Simulation summary

Within harmonic transition-state theory on RPBE//rev-vdW-DF2, the reaction Al(Me-amd)Cl* → AlCl* + Me-amd* on Al-terminated RuAl(100) (Me-amd: N,N'-dimethylacetamidinate) is found to have a log10 of the forward rate constant in s⁻¹ (200 °C) of 10.7, a log10 of the forward rate constant in s⁻¹ (300 °C) of 11.4, a log10 of the forward rate constant in s⁻¹ (400 °C) of 11.8 and a log10 of the backward rate constant in s⁻¹ (300 °C, per site at unit coverages) of 8.5. The reaction O-H* + Ru(EtCp)2 → O-Ru(EtCp)* + EtCpH (Ru(EtCp)2 = bis(ethylcyclopentadienyl)ruthenium) at a full inhibitor layer of aniline (bound by aniline + OH* → C6H6N* + H2O; 2.3 per nm²), less one molecule per cell, on hydroxylated monoclinic ZrO2(-111), with 4.5 bridging OH per nm² (1.33 nm² cell) was studied in ωB97M-V//r2SCAN+rVV10 (remark: not checked against measurements; an unconfirmed saddle), where its transition-state energy (relative to the separated reactants) equals 1.55 eV, its activation barrier (from the adsorbed state) equals 2.92 eV and its shift of the transition-state energy by the inhibitor (inhibited less uninhibited surface, each at its best site) equals 0.54 eV. Within rev-vdW-DF2//r2SCAN+rVV10, InCl3 adsorbed on a free monolayer of MoS2 (coverage 0.72 per nm², intact) (remark: not checked against measurements; counts from the monomer, though the vapour can be largely dimers) is found to have an adsorption energy (negative if bound) of -0.71 eV. the gas-phase reaction SiMe3(NC4H8) → SiMe3 + NC4H8 (NC4H8: pyrrolidino) was studied in a collision-limit estimate on PBE0-D3(BJ) (remark: not checked against measurements), where its log10 of an upper bound on the high-pressure rate constant in s⁻¹ (200 °C) equals -21.1, its log10 of an upper bound on the high-pressure rate constant in s⁻¹ (300 °C) equals -14.0 and its log10 of an upper bound on the high-pressure rate constant in s⁻¹ (400 °C) equals -9.0. An Os(Si) center in α-quartz silica (global-minimum configuration found for each charge state) was studied in DD-r2SCAN (remark: not checked against measurements), where its relaxation volume (charge +1, Fermi level at the valence band top) equals 4.7 Å³ and its relaxation volume (charge +1, Fermi level at the conduction band bottom) equals 25.4 Å³. the reaction Al(CH2CHCH2)(C2H5)2* → Al(CH2CHCH2)(C2H5)* + C2H5* on Al/Ni-terminated NiAl(110) was studied in harmonic transition-state theory on RPBE//rev-vdW-DF2, where its log10 of the backward rate constant in s⁻¹ (300 °C, per site at unit coverages) equals 5.6 and its log10 of the reaction probability per collision from the gas (300 °C) equals -11.5. Within transition-state theory with Eckart tunneling on r2SCAN-D4//ωB97X-D3(BJ), the gas-phase formation of BCl2CH3 and Al(CH3)2Cl from BCl3 and Al(CH3)3 via ligand exchange (remark: not checked against measurements; overstated, as the saddle lies below the reactants) is found to have a log10 of the rate constant in cm³ molecule⁻¹ s⁻¹ (100 °C, high-pressure limit) of -14.8, a log10 of the rate constant in cm³ molecule⁻¹ s⁻¹ (200 °C, high-pressure limit) of -14.7, a log10 of the rate constant in cm³ molecule⁻¹ s⁻¹ (300 °C, high-pressure limit) of -14.6 and a log10 of the rate constant in cm³ molecule⁻¹ s⁻¹ (400 °C, high-pressure limit) of -14.5. A Zn atom (bonded to 4 O at 1.85 to 2.27 Å) in non-crystalline Ga-Zn oxide of metal composition Ga:Zn = 1:2 (pristine structure from quench run 1) was studied in r2SCAN with semicore states (remark: such values missed their lab check; a learned potential made the glass), where its quadrupole coupling C_Q of ⁶⁷Zn equals -35.5 MHz. Within rev-vdW-DF2, CH3CH2CHC* dissociation to CH3CHCHC* + H* at the (0001) surface of cobalt (remark: this method missed its lab check) is found to have an activation barrier from the adsorbed reactant of 0.79 eV. A Ga atom (neighbours O at 1.80, 1.82 and 1.86 Å; H at 1.69 Å; nearest metal Ga at 3.15 Å; 1.69 Å from the defect) at an O vacancy holding one H (charge -1; as H on metal; the missing O was bonded to 3 In and 1 Ga; nearest metals Zn at 1.4 Å, In at 1.8 Å, In at 2.3 Å, Ga at 3.0 Å and Ga at 3.5 Å) in low-density a-InGaZnO4 (ρ = 5.53 g/cm³) was studied in LAK on r2SCAN geometries (remark: such values missed their lab check; a learned potential made the glass; metals trap two of the electrons, and in HSE06 such forms are almost never as stable as charge +1; includes a lasting rearrangement of the glass), where its quadrupole coupling C_Q of ⁷¹Ga equals -20.4 MHz and its field-gradient asymmetry η equals 0.76. rutile TiO2 with 2 Ga for Ti and 1 O vacancy in 12 formula units (lowest arrangement found, stress-free, space group Pmm2, the ideal rutile cell's axes a ≤ b) was studied in r2SCAN+rVV10 (remark: this method missed its lab check; the cell is polar, so this may be a frozen ferroelectric's response; undoped rutile TiO2 comes out much too soft), where its soft-mode frequency along a equals 64 cm-1, its soft-mode frequency along b equals 64 cm-1, its soft-mode frequency along c equals 52 cm-1, its soft-mode share of the ionic permittivity along a equals 0.37, its soft-mode share of the ionic permittivity along b equals 0.37 and its soft-mode share of the ionic permittivity along c equals 0.65. the gas-phase reaction Ru(EtCp)Et(CO)2 + NH3 → RuEt(NH2)(CO)2 + EtCpH was studied in transition-state theory on ωB97M(2)//PBE0-D3(BJ) (remark: not checked against measurements; the saddle lies below the separated products; the barrier from the reactants' complex may be much higher), where its log10 of the rate per molecule in s⁻¹ under 100 Pa of the co-reactant (200 °C) equals -16.8, its log10 of the rate per molecule in s⁻¹ under 100 Pa of the co-reactant (300 °C) equals -13.5 and its log10 of the rate per molecule in s⁻¹ under 100 Pa of the co-reactant (400 °C) equals -11.2. A Ti(Hf) center in ordered Hf0.5Zr0.5O2 (Pc) (ordered alloy, lowest-energy configuration for each charge state) was studied in DD-r2SCAN (remark: the supercell may bias an open shell's anisotropy; not checked against measurements), where its lowest principal value of the elastic dipole (positive if it expands the crystal) (charge -2, Fermi level at the valence band top) equals 0.7 eV, its middle principal value of the elastic dipole (positive if it expands the crystal) (charge -2, Fermi level at the valence band top) equals 8.1 eV and its highest principal value of the elastic dipole (positive if it expands the crystal) (charge -2, Fermi level at the valence band top) equals 10.0 eV. The reaction NH3(g) + H* → NH2* + H2(g) (exchange with a surface group; the molecule's H atom bonds to the surface group's H atom, and the rest of the molecule stays on the surface) at a surface Ga atom on GaN (10-10) surface, otherwise clean (cell cross-section 1.32 nm² parallel to the surface) was studied in RPBE//r2SCAN+rVV10 (remark: not checked against measurements), where its adsorption energy before reaction (negative if bound) equals -1.08 eV, its reaction energy (from the separated reactants to the separated products) equals 0.00 eV, its reaction energy (from the separated reactants to the adsorbed products, before desorption) equals 0.05 eV and its desorption energy of the gaseous product equals -0.05 eV. A surface Ru atom (bonded to H and 9 Ru, and to C and Si of the adsorbate; level with the adsorbate-free surface's top heavy atom) beside reacted SiMe2Cl2 (split into C2H6ClSi (on Ru) and Cl (on Ru)) on bare Ru(0001) (coverage 0.99 per nm²) was studied in RPBE ΔSCF on r2SCAN+rVV10 geometries (remark: its lab check passed, but had no case like this; other products may be lower), where its core-level Ru 3d5/2 binding energy (from the Fermi level, calibrated to one measured line) equals 279.73 eV and its core-level Ru 3d5/2 binding-energy shift (relative to the substrate's own line) equals -0.26 eV. tetragonal (P42/nmc) HfO2 with Ti on 6.25% of the cation sites (clamped to the polar phase's (111) plane at +2% biaxial strain, in its own lowest orientation, one quasi-random Hf30Ti2O64 cell) was studied in r2SCAN+rVV10 (remark: the tetragonal cell is distorted, and is tetragonal only on average), where its mean Bader charge of Ti equals 2.35 e, its mean Bader charge of Hf equals 2.73 e and its mean Bader charge of O equals -1.36 e. Within PBE0-D3(BJ)//ωB97X-D3(BJ), dissociative electron ionisation of an isolated LuCl2 molecule into LuCl⁺, atomic chlorine and 2 outgoing electrons (remark: not checked against measurements) is found to have a thermochemical threshold energy at 0 K of 11.51 eV. Within r2SCAN+rVV10//rev-vdW-DF2, CH2CHCH2 adsorbed on Co/Si-terminated CoSi(100) precovered with 8.5 SiCl per nm² (1.17 nm² cell) (remark: the same calculation in rev-vdW-DF2 missed its lab check on clean surfaces; the energy of spin polarization is rev-vdW-DF2's; the program warned about an electronic state; an adsorbed state may be short-lived; the search may have missed a lower arrangement of the layer; the slab's lower magnetic state isn't used) is found to have a formation energy (against CH4(g) and H2(g)) of 4.61 eV. Within r2SCAN+rVV10, the reaction Mo(C6H6)2 → C12H11Mo* + H* (by C-H scission) at a full inhibitor layer of acetylacetone (enol) (bound by Hacac → C5H7O2* + ½ H2; 3.3 per nm²), less one molecule per cell, on bare Mo(110) slab (cell footprint 1.54 nm²) (remark: not checked against measurements; a spectator ligand has slipped on or left its metal; a structure isn't fully relaxed; from a constrained structure, not a true saddle) is found to have a transition-state energy (relative to the separated reactants) of 1.59 eV, an activation barrier (from the adsorbed state) of 2.40 eV and a shift of the transition-state energy by the inhibitor (inhibited less uninhibited surface, each at its best site) of 4.94 eV. the Cu + Kr system (two neutral atoms in free space) (lowest-energy state found, with respect to the isolated atoms) was studied in scalar-relativistic LDA (remark: not checked against measurements), where its interaction energy (0.25 Å apart) equals 10589.0 eV, its interaction energy (0.3 Å apart) equals 6951.1 eV, its interaction energy (0.35 Å apart) equals 4595.4 eV, its interaction energy (0.4 Å apart) equals 3177.4 eV, its interaction energy (0.45 Å apart) equals 2282.2 eV and its interaction energy (0.5 Å apart) equals 1663.5 eV. Within DD-RSH-CAM, an Ar(i) center in β-gallium oxide (C2/m) (remark: the carriers may be the host's own; a lower state may be missing; the guest may have taken a host atom's site; this method missed its lab check) is found to have a highest stable charge of 2 e. Within HISS, As on Ga's site near the interface of Al2O3 on As-terminated In0.5Ga0.5As(001) (8.3 Å into the In0.5Ga0.5As from interface 1, the upper As-terminated (001) face of In0.5Ga0.5As against Al2O3) (remark: one site in one model; shallow levels aren't counted) is found to have a stable charge with the Fermi level at the VBM of In0.5Ga0.5As of 2 e and a stable charge with the Fermi level at the CBM of In0.5Ga0.5As of 0.00 e. anatase-phase TiO2 in which 4 Al and 4 Ta replace Ti atoms in a cell of 8 formula units (lowest-energy configuration found, relaxed to zero stress, space group P2/c) was studied in DD-PBE0 on r2SCAN+rVV10 geometries (remark: not checked against measurements), where its calculated band gap equals 6.28 eV. the reaction Ir(CO)3* + AlH3Cl* → IrH(CO)3* + AlH2Cl* on Ir(111) was studied in rev-vdW-DF2 (remark: this method puts whole depositions too far uphill; a bond is so stretched that an adsorbate may be little more than its pieces), where its reaction energy (each species adsorbed separately) equals 0.18 eV.